Computed values

reaction Ru(C6H6)(chd)* → Ru(cyclo[CH2CHCHCHCHCH])(C6H6)* + H* on Ru(0001) precovered with 10.1 H per nm², 1.59 nm² cell, chd: 1,3-cyclohexadiene by harmonic transition-state theory on RPBE//rev-vdW-DF2 (remark: the search may have missed a lower arrangement of the layer; may be too fast, as any rise to the separated fragments isn't counted; the reactant is unbound in this method, so this means little) -> log10 of the forward rate constant in s⁻¹ (200 °C) 5.5, log10 of the forward rate constant in s⁻¹ (300 °C) 6.7, log10 of the forward rate constant in s⁻¹ (400 °C) 7.6